Calculated properties

According to LAK on r²SCAN geometries, an In atom (neighbours O at 2.03, 2.06, 2.10 and 2.13 Å; nearest metal Zn at 2.96 Å; 4.64 Å from the defect) at an O vacancy holding one H (charge 0; as H on metal; the missing O was bonded to 1 Ga and 3 Zn; nearest metals Zn at 1.6 Å, Ga at 1.8 Å, Zn at 2.2 Å, Zn at 2.7 Å and Zn at 3.5 Å) in amorphous 1:3:6 indium-gallium-zinc oxide (remark: a learned potential made the glass; this form is never the stable one in HSE06) has a s-orbital spin population in the atom's PAW sphere of 0.006 electrons, a p-electron spin moment of the atom within its PAW sphere of 0.003 electrons and a d component of the site-projected spin magnetisation (PAW sphere) of 0.000 electrons. At the r²SCAN ΔSCF on r²SCAN+rVV10 geometries level, a C atom (bonded to 2 H, N and C) of intact adsorbed HNEtMe on Ir(111)-(2×2)-O (θ = 1/4, fcc sites) (adsorption density 0.98 nm⁻²) (remark: its lab check passed, but had no case like this) shows a BE(C 1s) relative to the Fermi edge with single-line experimental calibration of 285.19 eV. At the r²SCAN on HSE06 geometries level, magnesium replacing silicon (Mg(Si)) in zinc-blende silicon carbide (3C polytype, charge 0, spin 1, about C3v symmetry, nucleus: C with 3 Si at 1.84 to 1.86 Å and 1 Mg at 2.14 Å, with the most spin, mean of 3 alike) shows an atomic spin population (Voronoi partitioning) of 0.399 electrons. According to r²SCAN molecular dynamics, the recoil ejection of H from the surface of (111)-oriented Si slab with one Si-H bond per top atom, to which 5.2 HCl per nm² is then added (H bonded to 1 surface Si atom and 2.27 Å lower than the highest atom, initial velocity along the outward normal, 1.15 nm² supercell, T = 0 K) (remark: this method missed its lab check on differences between elements' cohesive energies; from the kinematics of one elastic head-on hit from behind, so not a sputtering threshold) has a lowest helium ion kinetic energy that can impart the threshold recoil of 6.43 eV, a lowest neon ion kinetic energy that can impart the threshold recoil of 22.8 eV, a lowest argon ion kinetic energy that can impart the threshold recoil of 43.0 eV, a lowest krypton ion kinetic energy that can impart the threshold recoil of 88.0 eV, a lowest xenon ion kinetic energy that can impart the threshold recoil of 137 eV and a critical electron-beam energy for recoil ejection of 1.90 keV. At the r²SCAN+rVV10 level, the reaction CoCp(CO)2 → Co(C5H5)(CO)* + CO (neutral ligand's displacement) on SiO2(101) surface (α-cristobalite) bearing 4.9 OH/nm² as single silanols (1.63 nm² supercell) shows a Bader charge of the reacting O atom at the transition state of -1.45 e, a Bader charge of the reacting Co atom at the transition state of 0.79 e and a Bader charge of the reacting C atom at the transition state of 0.97 e. At the r²SCAN ΔSCF on r²SCAN+rVV10 geometries level, a Si atom (in Cl3Si; bonded to 3 Cl, and to O of the surface) of reacted SiHCl3 (split into Cl3HOSi (with OH from the slab, with no bond to the surface) and H (on Ge)) on Ge(100)-2×1 surface saturated with H–Ge–Ge–OH dimers, all oriented the same way within a row (adsorption density 0.78 nm⁻²) (remark: not checked against measurements; other products may be lower) shows a Si 2p3/2 CLS (ref. Si bonded to H and 3 Cl in SiHCl3 gas) of -1.24 eV, an initial-state Si 2p3/2 binding-energy shift referenced to Si with one H and 3 Cl neighbors in gas-phase SiHCl3 of -0.06 eV and a final-state (screening) contribution to the Si 2p3/2 binding-energy shift relative to Si bonded to H and 3 Cl in gaseous SiHCl3 of -1.18 eV. At the r²SCAN+rVV10 level, a free-standing (001) slab of polar orthorhombic (Pca21) Hf0.5Zr0.5O2 with 6 cation layers (polar axis c, Hf and Zr in alternating planes, 1×2 cell, with 2 OH⁻ on the positive face and 2 H⁺ on the negative face, doped with 2 Sm for Hf and 1 O vacancy per 53 Å² cell, dopants in the outermost cation layer at the positive face) (remark: not checked against measurements; includes a lasting rearrangement of the host) shows a mean CN_eff(Sm) of 6.15, a mean Sm–ligand bond length of 2.374 Å, a mean QTAIM charge of Sm of 2.16 e, a shortest Sm–Sm distance of 3.59 Å, a minimum distance between Sm and the oxygen vacancy of 1.81 Å and a bond-vector change averaged over bonds far from the dopants of 0.01 Å. At the HSE06 hybrid DFT level, an As3≡Ga• dangling bond near the HfO2/GaAs(110) interface (1.0 Å into the GaAs from interface 1, the upper (110) face of GaAs against HfO2, total charge +1, reaction: Ga-H → bare Ga + H in a nearby bond) (remark: one path at one site in one model; the bonds that change differ from those named; not checked against measurements) shows an activation energy for the reverse reaction, E_a,r of 0.28 eV. According to RPBE//rev-vdW-DF2, dissociation of Al(CH3CH(CH2)CH3)3* into Al(CH3CH(CH2)CH3)2* and CH3CH(CH2)CH3* on Al-terminated Ni2Al3(10-11) (remark: this method puts whole depositions too far uphill) has a ΔE_rxn (species adsorbed separately) of -1.04 eV. At the r²SCAN-D4/SMD//B3LYP-D4 with no outer waters level, the aqueous conversion of [Al(C8H4O4)(H2O)4]⁺ (octahedral, singlet, ligand bound by 2 carboxyl O) to [Al(C8H5O4)(OH)(H2O)4]⁺ (octahedral, singlet, ligand bound by 1 carboxyl O, protonated at carboxyl O) (balanced by liquid water; ligand, in any protonation state: phthalate) (remark: not checked against measurements) shows a ΔG° at 25 °C of 7.5 kJ mol⁻¹. At the DD-PBE0 on HSE06 geometries level, manganese replacing gallium (Mn(Ga)) in gallium nitride (charge +1, spin 3/2, about Cs symmetry, nucleus: Ga with 4 N at 1.93 to 2.00 Å, 3.2 Å from the atom with the most spin, mean of 2 alike) shows an e²qQ/h for ⁶⁹Ga of 16.3 MHz and an atomic spin population (Voronoi partitioning) of 0.009 electrons. According to HSE06 ΔSCF on r²SCAN+rVV10 geometries, a Ti atom (in Cl3Ti; bonded to 3 Cl, and to 2 N of the surface) of the adsorbed product of the step N-H* + TiCl4 → N-TiCl3* + HCl on NH2/H-terminated AlN(10-10) (one NH2 on each top-layer Al, one H on each top-layer N) (adsorption density 1.08 nm⁻²) (remark: not checked against measurements; the product may have lower forms; less sure for a transition metal in a compound) has a ΔBE(Ti 2p3/2) vs. gas-phase TiCl4 (reference Ti bonded to 4 Cl) of -5.34 eV. According to r²SCAN+rVV10, wurtzite Al0.75Sc0.25N with 2.08% Hf on the cation sublattice and 2.08% C on the anion sublattice (cell relaxed to zero stress, single Al35Sc12HfCN47 SQS, all units switched together via the layered hexagonal phase) (remark: this method missed its lab check; real films switch at far lower fields) has a theoretical intrinsic coercivity from the steepest slope of the polarization-reversal path, forward of 15.3 MV/cm and an intrinsic switching field from the maximum slope of the energy path, backward of 15.8 MV/cm. At the DFT (PBEsol) level, monoclinic P21/c Hf0.25Zr0.75O2 doped with 6.25% Si on the cation sites (0 GPa, Zr23Hf7Si2O64 quasirandom supercell, single configuration) (remark: not checked against measurements) shows a ⟨ε_∞⟩ of 5.09. According to LC-ωPBE-D3(BJ)/SMD//B3LYP-D4, the aqueous oxidation of the Ge-Ge bond of GeH(GeH3)(OH)-GeH3 (a cluster model of germanium) by peracetic acid with HF (3 further explicit waters, etchant at 1 mol/L, its parts already together, multistep oxidation) (remark: this method missed its lab check; B3LYP-D4 and ωB97M-V disagree, so the saddle may be misplaced; ωB97M-V's barriers for Ge and SiGe are far above those from measured etch rates) has a ΔG‡ at 25 °C (maximum rise in G from the reactants or any prior minimum) of 133.6 kJ mol⁻¹ and a log10 of the per-bond transition state theory rate in s⁻¹ at 25 °C with 1 M preformed etchant complex of -10.6. At the r²SCAN+rVV10 on rescaled rev-vdW-DF2 geometries level, inward diffusion of H at the ferromagnetic Co(0001) surface (θ_H = 14.7 nm⁻² (7 atoms/cell), least-bound atom, IS: lowest subsurface minimum at depth ≤ 2.15 Å, FS: lowest minimum at depth 2.15–4.3 Å, rest of the adlayer still adsorbed) (remark: not checked against measurements) shows an overall classical barrier height (ZPE excluded) of 0.67 eV. According to r²SCAN+rVV10//rev-vdW-DF2, the reaction H2* → 2 H* on Al/Ir-terminated IrAl(110) precovered with 2.9 N(CH3)2 per nm² (1.02 nm² cell) (remark: not checked against measurements) has a ΔE_rxn (species adsorbed separately) of -1.68 eV. At the harmonic transition-state theory on rev-vdW-DF2 level, the reaction NbH3Cp2* → NbH2Cp2* + H* on Si-terminated NbSi2(10-12) precovered with 4.9 I per nm² (supercell area of 2.05 nm²) (remark: this method missed its lab check on clean surfaces' barriers; the surface itself rearranges; may be too fast, as any rise to the separated fragments isn't counted) shows a log10 k_fwd (s⁻¹) at 200 °C of 5.0, a log10 k_fwd (s⁻¹) at 300 °C of 6.4 and a log10 k_fwd (s⁻¹) at 400 °C of 7.4. At the level of a mean-field microkinetic model on optB88-vdW//rev-vdW-DF2 (worse than guessing on published processes), thermal ALD of Ni on Ni(111) from Ni(dmap)2, then Zn(C2H5)2 (doses: 10 Pa for 2 s then 100 Pa for 10 s, with 5 s purges, dmap: 1-dimethylamino-2-propoxide) (remark: this model missed its lab check; the model has no sink for the precursor's carbon, so any that stays limits growth; unlimited, CVD-like growth from an endless supply of gas, with solid C favoured; the precursor alone deposits more if its residues can form a compound) shows a net growth per cycle (GPC) of Ni at 300 °C of 0.94 atoms/nm². According to r2SCAN meta-GGA, an O atom (bonded to 3 In at 2.05 to 2.07 Å) in amorphous 1:1:2 indium-gallium-zinc oxide (pristine structure from quench run 7) (remark: such values missed their lab check; a learned potential made the glass) has a ¹⁷O quadrupole coupling constant (C_Q) of 4.92 MHz and an EFG asymmetry parameter η of 0.51. According to r²SCAN+rVV10, a shorted capacitor of wurtzite Al0.75Y0.25N (0001) between Ni(111) electrodes (8 cation planes thick, ordered alloy with zigzag chains of the rarer cation, fcc Ni strained to fit the film, abrupt single-domain model) (remark: not checked against measurements) has a polarisation along the film normal at mid-thickness as a proportion of its bulk value of 101 %. According to PBEsol on r²SCAN+rVV10 geometries, perovskite BaZrO3 with 1 Al for Zr and 1 Ta for Zr in 8 formula units (lowest arrangement found, stress-free, space group Pm-3m, pseudocubic axes a ≤ b ≤ c) (remark: this method missed its lab check) has a high-frequency dielectric constant along a of 4.94, an ε_∞ (E ∥ b) of 4.94 and an electronic (ion-clamped) permittivity along c of 4.94. At the rev-vdW-DF2 level, a 5-atom Ni cluster on bare wurtzite ZnO(10-10) (unreacted with the surface) (remark: the same calculation in r2SCAN+rVV10 missed its lab check) shows an E_upright/heaped − E_flat of -0.30 eV. According to HSE06 ΔSCF on r²SCAN+rVV10 geometries, a C atom (bonded to H and 2 C; one of 5 alike) of intact adsorbed aniline on a-Si3N4 terminated by F (4.3 nm⁻²) and NH (4.3 nm⁻²) (adsorption density 0.86 nm⁻²) (remark: not checked against measurements; one small patch, and a learned potential made the glass; the surface is metastable, as it has a lower form) has a C 1s BE shift vs. C bound to H and 2 C in aniline vapor, averaged over 5 such atoms of 0.03 eV.